DFT results

Task: estimate the r²SCAN ΔSCF on r²SCAN+rVV10 geometries result for a surface W atom (bonded to 10 W, and to Hf and I of the adsorbate; level with the adsorbate-free surface's top heavy atom; one of 4 alike) beside intact adsorbed HfI4 on pristine tungsten (110) substrate (surface coverage 0.88 nm⁻²) (remark: its lab check passed, but had no case like this; partly dissociated, with a bond stretched by over 18%).
Answer: E_B(W 4f7/2) (E_F = 0, calibrated to one experimental line) 31.05 eV, binding energy offset of the tungsten 4f7/2 photoemission peak from the substrate's own peak -0.34 eV, ΔBE_initial(W 4f7/2) vs. substrate peak -0.25 eV and screening component of the substrate-referenced tungsten 4f7/2 binding-energy shift -0.09 eV